Calculated properties

Within r2SCAN+rVV10, HoNd2S6Tl3 in C2/m is found to have a VBM-referenced center of mass of the occupied S 3p partial DOS of -2.49 eV.
BiBrMnSe2 in Pnma was studied in r2SCAN+rVV10, where its VBM-referenced center of mass of the occupied Se 4p partial DOS equals -2.57 eV, its Br 4p orbital occupancy per atom equals 5.6 and its VBM-referenced center of mass of the occupied Br 4p partial DOS equals -2.91 eV.
Within r2SCAN+rVV10, BrI5In6 in C2/m is found to have a VBM-referenced center of mass of the occupied Br 4p partial DOS of -3.26 eV.
Within r2SCAN+rVV10, Cl5LiPbRb2 in Cmc21 is found to have a VBM-referenced center of mass of the occupied Cl 3p partial DOS of -1.36 eV.